First-principles data

[optB88-vdW//r2SCAN+rVV10] bare Ru(0001), reaction HfCl4 → HfCl3* + Cl* at a full inhibitor layer of butylphosphonic acid (bound by BuPO3H2 → PC4H10O3* + ½ H2; 5.7 per nm²), less one molecule per cell,, 1.57 nm² cell (remark: not checked against measurements; the inhibitors move aside, over an unknown barrier; the reference layer relaxed to a lower form; the top may be a constrained point on the way into the layer): apparent activation energy relative to the separated reactants = 1.59 eV, change in transition-state energy due to the inhibitor (inhibited − uninhibited, most favorable site on each) = 3.84 eV
[optB88-vdW//r2SCAN+rVV10] methylated amorphous SiO2 with 2.8 × 10¹⁴ Si-CH3/cm² and 1.4 × 10¹⁴ OH/cm² (SiOCH model), reaction O-H* + Ru(tmm)(CO)3 → O-Ru(CO)3(tmm·H)* (Ru(tmm)(CO)3 = tricarbonyl(trimethylenemethane)ruthenium) at a full inhibitor layer of HCOOH (bound by HCOOH + OH* → CHO2* + H2O; 1.4 per nm²), less one molecule per cell,, cell footprint 1.45 nm² (remark: not checked against measurements; one patch of a glass that a learned potential made; the slab may have a lower form): apparent activation energy relative to the separated reactants = 1.88 eV, Ea from the adsorbed state = 2.56 eV, change in transition-state energy due to the inhibitor (inhibited − uninhibited, most favorable site on each) = 1.66 eV, energy of the adsorbed products relative to the separated reactants = 0.89 eV
[HSE06-D3(BJ)//r2SCAN+rVV10] amorphous Si3N4, surface groups: 4.3 NH2/nm² + 4.3 NH/nm², reaction RuCpEt(CO)2 → RuC9H10O2* (in which the surface's Si-N bond parts; RuCpEt(CO)2 = dicarbonyl(cyclopentadienyl)(ethyl)ruthenium) at a full inhibitor layer of acetylacetone (enol) (bound by Hacac + NH2* → C5H7O2* + NH3; 3.4 per nm²), cell footprint 1.16 nm² (remark: not checked against measurements; from a constrained structure, not a true saddle; its edge-sharing tetrahedra may be unusually reactive; one patch of a glass that a learned potential made; the slab has a lower form): apparent activation energy relative to the separated reactants = 5.01 eV, Ea from the adsorbed state = 5.67 eV, change in transition-state energy due to the inhibitor (inhibited − uninhibited, most favorable site on each) = 4.74 eV